[r2SCAN+U] KCeP4O12 (space group P2_1/c, #14): local magnetic moment on Ce = 0.95 μ_B